Relaxed structures from a DFT study of the reaction O-SiCl3* + H2O2 → O-SiCl2(OOH)* + HCl (co-reactant's ligand exchange; following O-H* + SiCl4 → O-SiCl3* + HCl; the grafted Si is bonded to one O of the surface) on α-cristobalite SiO2(101) with 4.9 single silanols per nm²

They can include metastable forms, forms that only their symmetry keeps from distorting, and reference structures, such as a clean host or a free molecule. Many lattices were held, and may come from another functional. Learned potentials proposed many of the starting structures, and made any amorphous part.

A slab (3 Cl, 17 H, 66 O and 33 Si atoms), relaxed in r2SCAN+rVV10 with the first 40 atoms held:
119
Lattice="12.8567 0 0 -2.0524 12.6918 0 0 0 25" pbc="T T F"
H 7.08 2.814 6
H 3.353 5.987 6
H -0.375 9.16 6
H 8.755 12.333 6
H 1.73 0.184 6.474
H 10.859 3.357 6.474
H 7.132 6.53 6.474
H 3.405 9.703 6.474
O 5.86 1.102 7.332
O 2.133 4.275 7.332
O 11.262 7.448 7.332
O 7.535 10.621 7.332
Si 6.589 2.542 7.355
Si 2.862 5.715 7.355
Si -0.866 8.888 7.355
Si 8.264 12.061 7.355
Si 2.254 0.294 7.843
O 9.266 0.518 7.774
Si 11.383 3.467 7.843
O 5.539 3.691 7.774
Si 7.656 6.64 7.843
O 1.812 6.864 7.774
Si 3.929 9.813 7.843
O 10.942 10.037 7.774
O 0 2.816 7.898
O 9.129 5.989 7.898
O 5.402 9.162 7.898
O 1.675 12.335 7.898
Si 5.232 0.017 8.345
O 2.383 1.84 8.29
Si 1.505 3.19 8.345
O 11.512 5.013 8.29
Si 10.634 6.363 8.345
O 7.785 8.186 8.29
Si 6.907 9.536 8.345
O 4.058 11.358 8.29
O 7.806 2.577 8.414
O 4.078 5.75 8.414
O 0.351 8.923 8.414
O 9.48 12.096 8.414
Si 9.103 1.719 8.847
O 10.409 2.67 8.867
Si 5.38 4.894 8.85
O 6.681 5.851 8.867
Si 1.65 8.062 8.852
O 2.951 9.022 8.869
Si 10.778 11.241 8.85
O -0.769 12.189 8.868
O 5.261 0.626 9.845
O 1.563 3.82 9.829
O 10.645 7.009 9.826
O 6.946 10.173 9.824
O 8.872 1.127 10.33
O 5.198 4.319 10.348
O 1.45 7.471 10.343
O 10.559 10.693 10.353
O 0.127 2.136 11.224
O 5.489 8.514 11.249
Si 4.648 0.399 11.317
Si 0.908 3.553 11.276
O 9.274 5.33 11.289
Si 10.031 6.76 11.298
Si 6.304 9.913 11.274
O 1.8 11.678 11.332
O -0.114 4.754 11.61
O 5.281 11.121 11.611
O 3.637 1.604 11.67
O 9.011 7.952 11.675
Si 9.437 1.325 11.833
Si 5.731 4.522 11.866
Si 1.969 7.636 11.868
Si 11.076 10.873 11.874
O 10.899 0.656 11.959
O -0.31 10.212 12.016
O 7.194 3.878 12.061
O 3.45 7.031 12.052
O 9.586 2.883 12.211
Si 12.408 1.105 12.335
O 5.849 6.084 12.259
O 2.075 9.207 12.258
Si 1.22 10.565 12.34
O -1.634 12.424 12.321
O 5.82 0.404 12.436
O 2.064 3.561 12.411
Si 8.734 4.25 12.377
O 11.234 6.781 12.379
Si 4.986 7.44 12.359
O 7.462 9.922 12.394
O 8.416 0.564 12.837
Si 3.415 2.764 12.782
O 4.688 3.754 12.835
Si -0.341 5.876 12.759
O 0.951 6.854 12.849
Si 8.794 9.095 12.812
Si 5.11 12.241 12.759
O 10.062 10.099 12.857
O 12.519 1.885 13.749
O 5.248 8.033 13.85
O 8.858 4.836 13.88
O 1.367 11.166 13.855
H 4.984 8.941 14.045
O 4.938 11.4 14.144
H 9.744 5.029 14.216
O -0.691 5.151 14.169
O 3.166 2.115 14.258
H -0.405 4.232 14.269
O 8.638 8.489 14.299
H 7.819 8.019 14.491
H 12.556 1.354 14.58
H 3.909 1.665 14.676
H 4.863 11.866 14.98
H 1.75 1.453 15.362
Si 1.529 10.753 15.391
Cl 2.646 9.088 15.633
H -1.702 12.292 15.888
O 0.163 0.551 15.975
O 1.496 1.065 16.225
Cl -0.298 10.382 16.201
Cl 2.434 12.292 16.37

A slab (3 Cl, 17 H, 66 O and 33 Si atoms), relaxed in r2SCAN+rVV10 with the first 40 atoms held:
119
Lattice="12.8567 0 0 -2.0524 12.6918 0 0 0 25" pbc="T T F"
H 7.08 2.814 6
H 3.353 5.987 6
H -0.375 9.16 6
H 8.755 12.333 6
H 1.73 0.184 6.474
H 10.859 3.357 6.474
H 7.132 6.53 6.474
H 3.405 9.703 6.474
O 5.86 1.102 7.332
O 2.133 4.275 7.332
O 11.262 7.448 7.332
O 7.535 10.621 7.332
Si 6.589 2.542 7.355
Si 2.862 5.715 7.355
Si -0.866 8.888 7.355
Si 8.264 12.061 7.355
Si 2.254 0.294 7.843
O 9.266 0.518 7.774
Si 11.383 3.467 7.843
O 5.539 3.691 7.774
Si 7.656 6.64 7.843
O 1.812 6.864 7.774
Si 3.929 9.813 7.843
O 10.942 10.037 7.774
O 0 2.816 7.898
O 9.129 5.989 7.898
O 5.402 9.162 7.898
O 1.675 12.335 7.898
Si 5.232 0.017 8.345
O 2.383 1.84 8.29
Si 1.505 3.19 8.345
O 11.512 5.013 8.29
Si 10.634 6.363 8.345
O 7.785 8.186 8.29
Si 6.907 9.536 8.345
O 4.058 11.358 8.29
O 7.806 2.577 8.414
O 4.078 5.75 8.414
O 0.351 8.923 8.414
O 9.48 12.096 8.414
Si 10.778 11.239 8.843
Si 9.104 1.719 8.851
O 10.41 2.671 8.865
Si 5.38 4.894 8.854
O 6.681 5.85 8.865
Si 1.648 8.063 8.85
O 2.951 9.021 8.868
O -0.772 12.192 8.869
O 5.243 0.633 9.838
O 1.559 3.82 9.83
O 10.656 7.013 9.822
O 6.946 10.173 9.826
O 8.891 1.133 10.338
O 1.431 7.474 10.339
O 10.571 10.646 10.329
O 5.201 4.331 10.358
Si 4.656 0.404 11.32
O 0.117 2.162 11.251
Si 0.917 3.567 11.284
O 9.296 5.326 11.28
Si 10.046 6.759 11.294
O 5.507 8.512 11.251
Si 6.315 9.915 11.286
O 1.829 11.671 11.364
O -0.1 4.768 11.629
O 5.302 11.119 11.646
O 3.619 1.592 11.672
O 9.025 7.952 11.669
Si 9.442 1.327 11.849
Si -1.755 10.854 11.837
Si 5.737 4.532 11.877
Si 1.983 7.63 11.852
O 10.909 0.663 11.989
O 3.459 7.004 11.986
O -0.285 10.198 12.01
O 7.205 3.895 12.06
O 9.593 2.887 12.227
O -1.607 12.416 12.22
Si 12.431 1.084 12.325
O 5.849 6.091 12.286
O 2.111 9.195 12.255
O 5.85 0.44 12.401
O 2.078 3.561 12.414
Si 8.746 4.258 12.377
O 11.247 6.798 12.376
Si 4.974 7.445 12.354
O 7.48 9.908 12.403
Si 1.249 10.546 12.354
O 8.434 0.557 12.848
Si 3.433 2.76 12.782
O 4.699 3.75 12.84
Si -0.327 5.9 12.767
Si 8.822 9.096 12.804
O 10.078 10.12 12.843
Si 5.107 12.254 12.784
O 0.974 6.861 12.852
O -0.247 1.787 13.783
O 5.153 8.054 13.846
O 8.878 4.878 13.867
O 1.391 11.095 13.892
H 4.939 8.98 14.018
H 9.768 5.017 14.218
O -0.695 5.204 14.189
O 4.885 11.453 14.179
O 3.324 2.118 14.282
O 8.726 8.492 14.299
H -0.309 4.34 14.37
H 2.578 1.528 14.472
H 7.994 7.901 14.5
H 12.643 1.218 14.567
H 4.557 11.99 14.914
O -0.467 12.446 14.937
H 4.837 1.744 15.138
Si 0.517 11.131 15.232
Cl -0.665 9.509 15.47
H 10.733 11.742 15.573
Cl 5.98 1.521 15.744
O -1.615 12.533 15.834
Cl 1.674 11.405 16.847

A slab (3 Cl, 17 H, 66 O and 33 Si atoms), relaxed in r2SCAN+rVV10 with the first 40 atoms held:
119
Lattice="12.8567 0 0 -2.0524 12.6918 0 0 0 25" pbc="T T F"
H 7.08 2.814 6
H 3.353 5.987 6
H -0.375 9.16 6
H 8.755 12.333 6
H 1.73 0.184 6.474
H 10.859 3.357 6.474
H 7.132 6.53 6.474
H 3.405 9.703 6.474
O 5.86 1.102 7.332
O 2.133 4.275 7.332
O 11.262 7.448 7.332
O 7.535 10.621 7.332
Si 6.589 2.542 7.355
Si 2.862 5.715 7.355
Si -0.866 8.888 7.355
Si 8.264 12.061 7.355
Si 2.254 0.294 7.843
O 9.266 0.518 7.774
Si 11.383 3.467 7.843
O 5.539 3.691 7.774
Si 7.656 6.64 7.843
O 1.812 6.864 7.774
Si 3.929 9.813 7.843
O 10.942 10.037 7.774
O 0 2.816 7.898
O 9.129 5.989 7.898
O 5.402 9.162 7.898
O 1.675 12.335 7.898
Si 5.232 0.017 8.345
O 2.383 1.84 8.29
Si 1.505 3.19 8.345
O 11.512 5.013 8.29
Si 10.634 6.363 8.345
O 7.785 8.186 8.29
Si 6.907 9.536 8.345
O 4.058 11.358 8.29
O 7.806 2.577 8.414
O 4.078 5.75 8.414
O 0.351 8.923 8.414
O 9.48 12.096 8.414
Si 10.775 11.238 8.848
Si 9.109 1.72 8.853
O 10.41 2.677 8.865
Si 5.379 4.893 8.854
O 6.681 5.849 8.866
Si 1.651 8.065 8.853
O 2.953 9.023 8.868
O -0.77 12.185 8.87
O 5.234 0.63 9.838
O 1.539 3.835 9.822
O 10.678 7.012 9.818
O 6.915 10.184 9.825
O 10.517 10.663 10.333
O 8.942 1.147 10.354
O 5.203 4.322 10.358
O 1.458 7.486 10.35
O 0.199 2.092 11.246
O 9.255 5.303 11.204
O 5.509 8.488 11.237
Si 4.631 0.409 11.316
Si 0.91 3.547 11.276
Si 10.021 6.729 11.258
Si 6.284 9.912 11.282
O 1.812 11.672 11.37
O -0.156 4.708 11.63
O 8.982 7.912 11.608
O 3.604 1.603 11.663
O 5.258 11.096 11.679
Si 11.062 10.807 11.847
Si 9.469 1.345 11.876
Si 5.716 4.519 11.883
Si 1.951 7.649 11.885
O -0.319 10.152 11.927
O 10.945 0.734 12.085
O 7.19 3.905 12.113
O 3.436 7.057 12.087
O 9.577 2.908 12.272
O 5.817 6.079 12.285
O 2.05 9.209 12.31
O -1.618 12.353 12.285
O 5.847 0.467 12.38
Si 12.494 1.067 12.378
O 2.089 3.622 12.381
Si 8.739 4.283 12.361
O 11.188 6.745 12.379
Si 4.971 7.454 12.371
O 7.467 9.922 12.384
Si 1.179 10.562 12.352
O 8.44 0.549 12.829
Si 3.385 2.75 12.796
Si -0.368 5.859 12.754
O 0.925 6.828 12.824
Si 8.766 9.036 12.757
O 10.055 10.014 12.832
Si 5.098 12.279 12.779
O 4.709 3.695 12.852
O -0.149 1.749 13.84
O 8.947 5.002 13.808
O 5.135 8.158 13.83
O 1.214 11.176 13.862
H 0.727 1.637 14.24
O 3.05 2.12 14.24
H 5.959 2.35 14.224
H 9.834 4.923 14.192
O -0.74 5.178 14.185
H 6.025 8.15 14.209
O 8.417 8.317 14.172
H 8.737 7.416 14.303
H 4.75 10.702 14.348
O 4.831 11.659 14.261
H -0.319 4.338 14.404
H 3.762 1.642 14.723
O 6.319 1.943 15.031
H 5.682 0.165 15.142
Cl -0.303 9.063 15.346
O 5.263 1.014 15.397
Si 0.777 10.775 15.359
Cl -0.333 12.27 16.143
Cl 2.441 10.518 16.482

A slab (3 Cl, 17 H, 66 O and 33 Si atoms), relaxed in r2SCAN+rVV10 with the first 40 atoms held:
119
Lattice="12.8567 0 0 -2.0524 12.6918 0 0 0 25" pbc="T T F"
H 7.08 2.814 6
H 3.353 5.987 6
H -0.375 9.16 6
H 8.755 12.333 6
H 1.73 0.184 6.474
H 10.859 3.357 6.474
H 7.132 6.53 6.474
H 3.405 9.703 6.474
O 5.86 1.102 7.332
O 2.133 4.275 7.332
O 11.262 7.448 7.332
O 7.535 10.621 7.332
Si 6.589 2.542 7.355
Si 2.862 5.715 7.355
Si -0.866 8.888 7.355
Si 8.264 12.061 7.355
Si 2.254 0.294 7.843
O 9.266 0.518 7.774
Si 11.383 3.467 7.843
O 5.539 3.691 7.774
Si 7.656 6.64 7.843
O 1.812 6.864 7.774
Si 3.929 9.813 7.843
O 10.942 10.037 7.774
O 0 2.816 7.898
O 9.129 5.989 7.898
O 5.402 9.162 7.898
O 1.675 12.335 7.898
Si 5.232 0.017 8.345
O 2.383 1.84 8.29
Si 1.505 3.19 8.345
O 11.512 5.013 8.29
Si 10.634 6.363 8.345
O 7.785 8.186 8.29
Si 6.907 9.536 8.345
O 4.058 11.358 8.29
O 7.806 2.577 8.414
O 4.078 5.75 8.414
O 0.351 8.923 8.414
O 9.48 12.096 8.414
Si 10.773 11.238 8.846
Si 9.109 1.72 8.854
O 10.409 2.677 8.864
Si 5.38 4.894 8.855
O 6.681 5.85 8.864
Si 1.651 8.065 8.852
O 2.952 9.024 8.868
O -0.771 12.183 8.87
O 5.229 0.615 9.846
O 1.537 3.832 9.823
O 10.68 7.016 9.816
O 6.926 10.186 9.823
O 1.459 7.482 10.348
O 10.502 10.659 10.327
O 8.946 1.148 10.357
O 5.202 4.329 10.359
O 0.182 2.097 11.245
O 9.251 5.307 11.198
O 5.489 8.503 11.221
Si 4.623 0.418 11.328
Si 0.901 3.549 11.276
Si 10.016 6.733 11.253
Si 6.283 9.914 11.273
O 1.778 11.695 11.403
O -0.165 4.715 11.621
O 8.975 7.915 11.599
O 3.625 1.635 11.667
O 5.264 11.109 11.658
Si 11.047 10.805 11.839
Si 9.463 1.358 11.882
Si 5.703 4.539 11.889
Si 1.948 7.652 11.882
O -0.338 10.142 11.911
O 10.935 0.744 12.113
O 7.178 3.922 12.111
O 3.433 7.065 12.097
O 9.563 2.919 12.276
O 5.829 6.105 12.272
O 2.04 9.215 12.3
O -1.628 12.351 12.273
O 5.832 0.449 12.402
Si 12.492 1.068 12.382
O 2.064 3.618 12.394
Si 8.724 4.295 12.358
O 11.18 6.752 12.377
Si 4.969 7.468 12.363
O 7.451 9.914 12.389
Si 1.152 10.557 12.354
Si -0.375 5.865 12.747
O 8.425 0.566 12.834
Si 3.386 2.777 12.805
O 0.92 6.832 12.822
Si 8.757 9.032 12.753
O 10.038 10.02 12.829
Si 5.098 12.276 12.765
O 4.664 3.77 12.854
O -0.127 1.738 13.845
O 8.945 5.021 13.803
O 5.146 8.184 13.818
O 1.158 11.125 13.884
H 0.776 1.69 14.195
O 3.033 2.125 14.238
H 9.842 4.957 14.164
O -0.751 5.184 14.177
H 6.038 8.156 14.193
O 8.417 8.303 14.167
O 4.852 11.636 14.249
H 8.712 7.389 14.272
H 4.811 10.675 14.327
H -0.318 4.353 14.405
H 3.704 1.562 14.678
H 3.559 12.595 15.102
Cl -0.485 9.036 15.252
O 4.819 0.405 15.396
Si 0.797 10.603 15.361
Cl 2.475 9.983 16.322
Cl -0.088 12.084 16.422
O 5.165 0.774 16.752
H 4.587 0.173 17.247

A slab (3 Cl, 17 H, 66 O and 33 Si atoms), relaxed in r2SCAN+rVV10 with the first 40 atoms held:
119
Lattice="12.8567 0 0 -2.0524 12.6918 0 0 0 25" pbc="T T F"
H 7.08 2.814 6
H 3.353 5.987 6
H -0.375 9.16 6
H 8.755 12.333 6
H 1.73 0.184 6.474
H 10.859 3.357 6.474
H 7.132 6.53 6.474
H 3.405 9.703 6.474
O 5.86 1.102 7.332
O 2.133 4.275 7.332
O 11.262 7.448 7.332
O 7.535 10.621 7.332
Si 6.589 2.542 7.355
Si 2.862 5.715 7.355
Si -0.866 8.888 7.355
Si 8.264 12.061 7.355
Si 2.254 0.294 7.843
O 9.266 0.518 7.774
Si 11.383 3.467 7.843
O 5.539 3.691 7.774
Si 7.656 6.64 7.843
O 1.812 6.864 7.774
Si 3.929 9.813 7.843
O 10.942 10.037 7.774
O 0 2.816 7.898
O 9.129 5.989 7.898
O 5.402 9.162 7.898
O 1.675 12.335 7.898
Si 5.232 0.017 8.345
O 2.383 1.84 8.29
Si 1.505 3.19 8.345
O 11.512 5.013 8.29
Si 10.634 6.363 8.345
O 7.785 8.186 8.29
Si 6.907 9.536 8.345
O 4.058 11.358 8.29
O 7.806 2.577 8.414
O 4.078 5.75 8.414
O 0.351 8.923 8.414
O 9.48 12.096 8.414
Si 9.101 1.719 8.849
Si 5.382 4.896 8.845
O 10.409 2.668 8.866
O 6.681 5.853 8.864
Si 1.651 8.063 8.855
O 2.952 9.023 8.867
Si 10.775 11.24 8.856
O -0.77 12.186 8.868
O 1.562 3.801 9.841
O 10.676 7.013 9.818
O 6.936 10.192 9.816
O 5.245 0.61 9.851
O 8.841 1.153 10.335
O 5.214 4.316 10.342
O 1.468 7.474 10.352
O 10.541 10.695 10.359
O 0.101 2.112 11.219
O 9.254 5.31 11.21
O 5.442 8.538 11.19
Si 6.255 9.938 11.25
Si 4.622 0.408 11.323
Si 0.887 3.525 11.279
Si 10.019 6.738 11.261
O 1.728 11.713 11.362
O 3.643 1.651 11.648
O -0.13 4.74 11.598
O 8.984 7.926 11.605
O 5.249 11.148 11.6
Si 9.387 1.335 11.847
O 10.85 0.671 11.948
Si 5.72 4.571 11.859
Si 1.937 7.667 11.892
Si 11.018 10.866 11.898
O 7.177 3.937 12.125
O 3.424 7.091 12.138
O -0.367 10.218 12.056
O 9.549 2.894 12.245
O 5.84 6.142 12.203
Si 12.352 1.105 12.347
Si 4.971 7.495 12.344
O 2.012 9.239 12.269
O 5.783 0.409 12.447
O 2.024 3.529 12.441
Si 8.735 4.282 12.359
O 11.186 6.748 12.381
O 7.413 9.912 12.377
Si 1.159 10.597 12.378
O -1.707 12.414 12.35
Si -0.368 5.857 12.747
Si 8.726 9.047 12.748
O 8.365 0.579 12.839
Si 3.421 2.795 12.771
O 4.65 3.837 12.82
O 0.906 6.855 12.839
O 9.991 10.05 12.848
Si 5.067 12.241 12.788
O 12.418 1.89 13.76
O 8.968 4.979 13.815
O 5.216 8.183 13.801
O 1.305 11.194 13.888
O -0.727 5.113 14.149
H 6.131 8.169 14.124
H -0.454 4.188 14.233
H 9.873 4.932 14.159
O 8.358 8.315 14.156
O 4.885 11.518 14.222
O 3.281 2.137 14.265
H 8.708 7.426 14.296
H 4.911 10.554 14.259
H 0.061 1.449 14.494
H 4.097 1.796 14.651
H 2.028 1.275 15.111
O 1.256 0.724 15.38
Si 1.476 10.796 15.432
Cl 2.704 9.206 15.642
Cl -0.321 10.318 16.249
Cl 2.25 12.384 16.434
O 1.14 1.023 16.795
H 1.36 0.152 17.161

A slab (3 Cl, 17 H, 66 O and 33 Si atoms), relaxed in r2SCAN+rVV10 with the first 40 atoms held:
119
Lattice="12.8567 0 0 -2.0524 12.6918 0 0 0 25" pbc="T T F"
H 7.08 2.814 6
H 3.353 5.987 6
H -0.375 9.16 6
H 8.755 12.333 6
H 1.73 0.184 6.474
H 10.859 3.357 6.474
H 7.132 6.53 6.474
H 3.405 9.703 6.474
O 5.86 1.102 7.332
O 2.133 4.275 7.332
O 11.262 7.448 7.332
O 7.535 10.621 7.332
Si 6.589 2.542 7.355
Si 2.862 5.715 7.355
Si -0.866 8.888 7.355
Si 8.264 12.061 7.355
Si 2.254 0.294 7.843
O 9.266 0.518 7.774
Si 11.383 3.467 7.843
O 5.539 3.691 7.774
Si 7.656 6.64 7.843
O 1.812 6.864 7.774
Si 3.929 9.813 7.843
O 10.942 10.037 7.774
O 0 2.816 7.898
O 9.129 5.989 7.898
O 5.402 9.162 7.898
O 1.675 12.335 7.898
Si 5.232 0.017 8.345
O 2.383 1.84 8.29
Si 1.505 3.19 8.345
O 11.512 5.013 8.29
Si 10.634 6.363 8.345
O 7.785 8.186 8.29
Si 6.907 9.536 8.345
O 4.058 11.358 8.29
O 7.806 2.577 8.414
O 4.078 5.75 8.414
O 0.351 8.923 8.414
O 9.48 12.096 8.414
Si 1.647 8.063 8.85
Si 10.779 11.24 8.847
Si 9.109 1.721 8.855
O 10.41 2.677 8.864
Si 5.379 4.892 8.853
O 6.68 5.85 8.866
O 2.953 9.017 8.87
O -0.77 12.19 8.87
O 5.252 0.644 9.834
O 1.539 3.841 9.818
O 10.684 7.022 9.813
O 6.912 10.139 9.85
O 5.197 4.302 10.346
O 1.405 7.472 10.332
O 10.553 10.666 10.339
O 8.944 1.158 10.36
O 0.161 2.113 11.225
O 9.238 5.317 11.179
Si 10.017 6.734 11.245
Si 4.64 0.399 11.305
Si 0.895 3.556 11.263
Si 6.287 9.923 11.325
O 1.822 11.658 11.295
O 5.473 8.526 11.357
O -0.159 4.728 11.617
O 8.982 7.922 11.595
O 3.598 1.582 11.662
O 5.32 11.157 11.697
Si 9.454 1.374 11.885
Si 5.699 4.515 11.873
Si 1.936 7.623 11.853
Si 11.094 10.839 11.853
O 3.401 6.97 11.983
O -0.293 10.184 11.984
O 10.926 0.748 12.113
O 7.179 3.908 12.098
O 5.808 6.079 12.249
O 9.58 2.941 12.268
Si 8.719 4.303 12.341
O 2.074 9.186 12.257
Si 1.238 10.557 12.317
O -1.616 12.389 12.276
O 5.812 0.442 12.41
Si 12.477 1.092 12.372
O 2.065 3.604 12.376
O 11.172 6.747 12.376
Si 4.901 7.413 12.393
O 7.475 9.899 12.435
Si -0.38 5.866 12.75
Si 8.811 9.046 12.744
Si 3.38 2.749 12.769
O 4.671 3.718 12.836
O 0.903 6.848 12.831
O 10.073 10.047 12.826
Si 5.09 12.306 12.829
O 8.414 0.617 12.852
O -0.152 1.784 13.829
O 8.923 5.052 13.781
O 1.374 11.202 13.807
O 4.876 7.942 13.913
H 9.819 4.995 14.147
H 0.752 1.747 14.176
O 2.989 2.124 14.219
O -0.757 5.168 14.172
H 8.653 7.331 14.189
O 8.626 8.299 14.191
H 5.574 8.486 14.306
O 4.782 11.711 14.288
H -0.375 4.302 14.358
H 3.594 1.525 14.672
H 5.409 11.128 14.751
Si 1.312 10.875 15.373
H 7.99 9.267 15.502
O 6.166 9.726 15.595
Cl 2.455 9.276 15.842
Cl -0.609 10.51 15.899
O 7.527 9.938 16.055
H 5.724 9.468 16.417
Cl 1.983 12.504 16.387

A slab (3 Cl, 15 H, 64 O and 33 Si atoms), relaxed in r2SCAN+rVV10 with the first 40 atoms held:
115
Lattice="12.8567 0 0 -2.0524 12.6918 0 0 0 25" pbc="T T F"
H 7.08 2.814 6
H 3.353 5.987 6
H -0.375 9.16 6
H 8.755 12.333 6
H 1.73 0.184 6.474
H 10.859 3.357 6.474
H 7.132 6.53 6.474
H 3.405 9.703 6.474
O 5.86 1.102 7.332
O 2.133 4.275 7.332
O 11.262 7.448 7.332
O 7.535 10.621 7.332
Si 6.589 2.542 7.355
Si 2.862 5.715 7.355
Si -0.866 8.888 7.355
Si 8.264 12.061 7.355
Si 2.254 0.294 7.843
O 9.266 0.518 7.774
Si 11.383 3.467 7.843
O 5.539 3.691 7.774
Si 7.656 6.64 7.843
O 1.812 6.864 7.774
Si 3.929 9.813 7.843
O 10.942 10.037 7.774
O 0 2.816 7.898
O 9.129 5.989 7.898
O 5.402 9.162 7.898
O 1.675 12.335 7.898
Si 5.232 0.017 8.345
O 2.383 1.84 8.29
Si 1.505 3.19 8.345
O 11.512 5.013 8.29
Si 10.634 6.363 8.345
O 7.785 8.186 8.29
Si 6.907 9.536 8.345
O 4.058 11.358 8.29
O 7.806 2.577 8.414
O 4.078 5.75 8.414
O 0.351 8.923 8.414
O 9.48 12.096 8.414
Si 1.649 8.064 8.85
Si 10.777 11.239 8.846
Si 9.108 1.719 8.853
O 10.409 2.676 8.866
Si 5.378 4.893 8.855
O 6.681 5.848 8.866
O 2.952 9.021 8.869
O -0.771 12.189 8.868
O 5.262 0.641 9.839
O 1.543 3.839 9.818
O 10.643 7.007 9.826
O 6.943 10.165 9.828
O 8.938 1.131 10.349
O 1.432 7.477 10.339
O 10.551 10.666 10.336
O 5.182 4.328 10.357
O 0.134 2.13 11.217
Si 4.642 0.387 11.305
Si 0.889 3.562 11.261
O 9.247 5.338 11.281
Si 10.017 6.763 11.293
O 5.504 8.498 11.267
Si 6.308 9.904 11.283
O 1.808 11.656 11.273
O -0.146 4.747 11.615
O 5.28 11.109 11.615
O 3.618 1.575 11.68
O 9.002 7.96 11.665
Si 11.091 10.849 11.848
Si 9.452 1.347 11.872
Si 5.7 4.513 11.883
Si 1.96 7.634 11.859
O 3.438 7.016 12.015
O -0.298 10.178 11.975
O 10.923 0.723 12.104
O 7.169 3.877 12.065
O 9.565 2.91 12.243
O -1.593 12.407 12.245
O 5.816 6.069 12.302
O 2.086 9.202 12.264
Si 1.227 10.561 12.301
O 5.811 0.381 12.426
Si 12.472 1.091 12.357
O 2.06 3.585 12.375
Si 8.703 4.273 12.38
O 11.213 6.779 12.38
Si 4.961 7.434 12.369
O 7.47 9.928 12.4
O 8.406 0.569 12.835
Si 3.379 2.747 12.778
O 4.667 3.718 12.845
Si -0.357 5.881 12.757
O 0.94 6.851 12.836
Si 8.804 9.1 12.809
O 10.075 10.099 12.845
Si 5.108 12.235 12.758
O -0.167 1.776 13.82
O 1.361 11.22 13.788
O 8.811 4.888 13.874
O 5.162 8.038 13.863
H 4.917 8.955 14.04
H 0.734 1.74 14.173
O 2.988 2.124 14.23
H 9.691 5.096 14.212
O -0.703 5.177 14.18
O 4.942 11.405 14.151
H -0.395 4.273 14.316
O 8.667 8.486 14.295
H 7.882 7.961 14.484
H 3.613 1.561 14.699
H 5.023 11.866 14.989
Si 1.34 10.923 15.358
Cl 2.331 9.221 15.803
Cl -0.563 10.821 16.015
Cl 2.282 12.488 16.28

A slab (2 Cl, 16 H, 66 O and 33 Si atoms), relaxed in r2SCAN+rVV10 with the first 40 atoms held:
117
Lattice="12.8567 0 0 -2.0524 12.6918 0 0 0 25" pbc="T T F"
H 7.08 2.814 6
H 3.353 5.987 6
H -0.375 9.16 6
H 8.755 12.333 6
H 1.73 0.184 6.474
H 10.859 3.357 6.474
H 7.132 6.53 6.474
H 3.405 9.703 6.474
O 5.86 1.102 7.332
O 2.133 4.275 7.332
O 11.262 7.448 7.332
O 7.535 10.621 7.332
Si 6.589 2.542 7.355
Si 2.862 5.715 7.355
Si -0.866 8.888 7.355
Si 8.264 12.061 7.355
Si 2.254 0.294 7.843
O 9.266 0.518 7.774
Si 11.383 3.467 7.843
O 5.539 3.691 7.774
Si 7.656 6.64 7.843
O 1.812 6.864 7.774
Si 3.929 9.813 7.843
O 10.942 10.037 7.774
O 0 2.816 7.898
O 9.129 5.989 7.898
O 5.402 9.162 7.898
O 1.675 12.335 7.898
Si 5.232 0.017 8.345
O 2.383 1.84 8.29
Si 1.505 3.19 8.345
O 11.512 5.013 8.29
Si 10.634 6.363 8.345
O 7.785 8.186 8.29
Si 6.907 9.536 8.345
O 4.058 11.358 8.29
O 7.806 2.577 8.414
O 4.078 5.75 8.414
O 0.351 8.923 8.414
O 9.48 12.096 8.414
Si 10.774 11.238 8.849
Si 9.108 1.72 8.851
O 10.41 2.675 8.865
Si 5.379 4.893 8.854
O 6.681 5.849 8.865
Si 1.651 8.064 8.854
O 2.953 9.023 8.868
O -0.771 12.184 8.87
O 5.241 0.634 9.839
O 1.545 3.825 9.826
O 10.678 7.011 9.819
O 6.922 10.183 9.824
O 10.511 10.665 10.335
O 8.927 1.147 10.351
O 5.198 4.323 10.356
O 1.461 7.483 10.35
O 0.161 2.097 11.23
O 9.247 5.303 11.2
O 5.498 8.486 11.222
Si 4.615 0.398 11.306
Si 0.9 3.54 11.274
Si 10.017 6.728 11.257
Si 6.281 9.903 11.274
O 1.783 11.666 11.309
O -0.153 4.717 11.615
O 8.98 7.914 11.604
O 3.602 1.597 11.671
O 5.255 11.09 11.664
Si 9.443 1.35 11.875
Si 5.697 4.524 11.886
Si 1.943 7.657 11.888
O -0.339 10.156 11.945
Si 11.045 10.816 11.853
O 10.914 0.729 12.089
O 7.174 3.912 12.107
O 3.428 7.07 12.109
O 9.556 2.91 12.275
O 5.813 6.087 12.281
O 2.038 9.221 12.296
Si 1.167 10.574 12.326
O -1.644 12.364 12.284
O 5.807 0.425 12.402
Si 12.464 1.075 12.369
O 2.059 3.587 12.399
Si 8.719 4.288 12.357
O 11.178 6.739 12.381
Si 4.968 7.459 12.369
O 7.454 9.915 12.386
Si -0.372 5.857 12.749
O 8.402 0.56 12.826
Si 3.382 2.746 12.802
O 4.663 3.735 12.843
O 0.911 6.841 12.827
Si 8.757 9.032 12.756
O 10.039 10.02 12.838
Si 5.08 12.262 12.764
O -0.189 1.779 13.823
O 8.935 5.009 13.805
O 5.161 8.177 13.821
O 1.235 11.232 13.805
H 0.676 1.651 14.24
O 3.038 2.11 14.248
H 9.831 4.947 14.169
O -0.735 5.153 14.172
H 6.056 8.141 14.19
O 8.402 8.307 14.168
H -0.359 4.28 14.342
H 8.718 7.403 14.292
O 4.821 11.641 14.253
H 4.868 10.684 14.367
H 3.643 1.499 14.698
H 3.514 12.513 15.147
Si 0.964 11.1 15.379
O 4.776 0.156 15.632
Cl 0.67 9.186 15.943
Cl -0.654 12.219 15.86
O 2.297 11.573 16.228
